Computed values

Crystal  Symmetry  Method  Result  measured
K2TlBi2F10  P21/c  r²SCAN  ρ$_{calc}$ 5.88 g cm⁻³; formation energy with respect to competing phases 28 meV per atom; cohesive energy (E$_{coh}$) 3.76 eV per atom  -
MgBeTe2  P2/m  r²SCAN+rVV10  ρ$_{calc}$ 4.87 g cm⁻³; formation energy with respect to competing phases 177 meV per atom; cohesive energy (E$_{coh}$) 3.25 eV per atom  -
Mn2Pd  Cmcm  r²SCAN  ρ$_{calc}$ 8.03 g cm⁻³; formation energy with respect to competing phases 126 meV per atom; cohesive energy (E$_{coh}$) 3.76 eV per atom; electronic DOS g(E$_{F}$) 0.43 per eV per atom  -
BaVC  P4/nmm  r²SCAN  ρ$_{calc}$ 4.20 g cm⁻³; formation energy with respect to competing phases 108 meV per atom; cohesive energy (E$_{coh}$) 5.08 eV per atom; electronic DOS g(E$_{F}$) 0.34 per eV per atom  -
Al$_{2}$MgSb$_{4}$Sn  I$\bar{4}$2m  r²SCAN+rVV10  ρ$_{calc}$ 4.50 g cm⁻³; cohesive energy (E$_{coh}$) 3.20 eV per atom  -
FS$_{4}$Ti$_{3}$  P2$_{1}$/c  r²SCAN+rVV10  ρ$_{calc}$ 3.56 g cm⁻³; formation energy with respect to competing phases 108 meV per atom; cohesive energy (E$_{coh}$) 5.39 eV per atom  -
MgMn$_{3}$O$_{4}$  P$\bar{4}$3m  r²SCAN  ρ$_{calc}$ 4.18 g cm⁻³; formation energy with respect to competing phases 44 meV per atom; cohesive energy (E$_{coh}$) 4.98 eV per atom  -
GeSi$_{3}$  R$\bar{3}$  r²SCAN  ρ$_{calc}$ 3.44 g cm⁻³; formation energy with respect to competing phases 190 meV per atom; cohesive energy (E$_{coh}$) 4.28 eV per atom; electronic DOS g(E$_{F}$) 0.06 per eV per atom  -
Cu2V3O6  P-1  r²SCAN+U  ρ$_{calc}$ 4.69 g cm⁻³; formation energy with respect to competing phases 86 meV per atom  -
Ni$_{3}$P$_{5}$W  P2$_{1}$/m  r²SCAN+rVV10  ρ$_{calc}$ 7.23 g cm⁻³; formation energy with respect to competing phases 51 meV per atom; cohesive energy (E$_{coh}$) 4.98 eV per atom; electronic DOS g(E$_{F}$) 0.30 per eV per atom  -
As$_{2}$Sb$_{4}$Te$_{3}$  P3m1  r²SCAN+rVV10  ρ$_{calc}$ 6.50 g cm⁻³; formation energy with respect to competing phases 41 meV per atom; cohesive energy (E$_{coh}$) 2.79 eV per atom; electronic DOS g(E$_{F}$) 0.06 per eV per atom  -
NiScTh  Ima2  r²SCAN  ρ$_{calc}$ 8.65 g cm⁻³; formation energy with respect to competing phases 93 meV per atom; cohesive energy (E$_{coh}$) 5.09 eV per atom; electronic DOS g(E$_{F}$) 0.90 per eV per atom  -
HfCuAg2  P4  r²SCAN  ρ$_{calc}$ 11.01 g cm⁻³; formation energy with respect to competing phases 75 meV per atom; cohesive energy (E$_{coh}$) 4.02 eV per atom; electronic DOS g(E$_{F}$) 0.32 per eV per atom  -
HfRu2Se6  Pbca  r²SCAN+rVV10  ρ$_{calc}$ 8.10 g cm⁻³; formation energy with respect to competing phases 233 meV per atom; cohesive energy (E$_{coh}$) 4.68 eV per atom; electronic DOS g(E$_{F}$) 0.05 per eV per atom  -
CaH$_{2}$Ni$_{2}$  I4/mmm  r²SCAN  ρ$_{calc}$ 4.62 g cm⁻³; formation energy with respect to competing phases 161 meV per atom; cohesive energy (E$_{coh}$) 3.45 eV per atom; electronic DOS g(E$_{F}$) 0.31 per eV per atom  -
Ni$_{2}$O$_{7}$Pb$_{2}$  Fd$\bar{3}$m  r²SCAN  ρ$_{calc}$ 8.87 g cm⁻³; formation energy with respect to competing phases 69 meV per atom; cohesive energy (E$_{coh}$) 4.11 eV per atom; electronic DOS g(E$_{F}$) 0.19 per eV per atom  -
AlGeZr$_{6}$  P$\bar{4}$  r²SCAN  ρ$_{calc}$ 6.23 g cm⁻³; formation energy with respect to competing phases 56 meV per atom; cohesive energy (E$_{coh}$) 5.60 eV per atom; electronic DOS g(E$_{F}$) 0.97 per eV per atom  -
CdO$_{4}$Sc$_{2}$  Fd$\bar{3}$m  r²SCAN  ρ$_{calc}$ 4.86 g cm⁻³; cohesive energy (E$_{coh}$) 6.04 eV per atom  -
CrHfSn$_{2}$  Pmma  r²SCAN  ρ$_{calc}$ 9.51 g cm⁻³; formation energy with respect to competing phases 80 meV per atom; cohesive energy (E$_{coh}$) 4.21 eV per atom; electronic DOS g(E$_{F}$) 0.31 per eV per atom  -
BeH$_{6}$Rb$_{2}$Sr  P2$_{1}$  r²SCAN  ρ$_{calc}$ 2.74 g cm⁻³; cohesive energy (E$_{coh}$) 2.52 eV per atom  -
Rh$_{2}$SeSi$_{2}$  P2$_{1}$  r²SCAN+rVV10  ρ$_{calc}$ 6.40 g cm⁻³; formation energy with respect to competing phases 55 meV per atom; cohesive energy (E$_{coh}$) 5.49 eV per atom; electronic DOS g(E$_{F}$) 0.27 per eV per atom  -
GaMoO$_{2}$  P$\bar{1}$  r²SCAN  ρ$_{calc}$ 7.23 g cm⁻³; formation energy with respect to competing phases 86 meV per atom; cohesive energy (E$_{coh}$) 5.17 eV per atom; electronic DOS g(E$_{F}$) 0.18 per eV per atom  -
CuB2O4  Pbam  r²SCAN+U+rVV10  ρ$_{calc}$ 3.49 g cm⁻³; formation energy with respect to competing phases 152 meV per atom  CuB2O4 (I-42d): density = 3.859 g/cm³ (298 K)
CrNbRuSe$_{6}$  Cm  r²SCAN+rVV10  ρ$_{calc}$ 6.57 g cm⁻³; formation energy with respect to competing phases 173 meV per atom; cohesive energy (E$_{coh}$) 4.30 eV per atom; electronic DOS g(E$_{F}$) 0.47 per eV per atom  -